Computed values

monoclinic indium metaphosphate (Cc); r2SCAN; calculated least direct gap 5.42 eV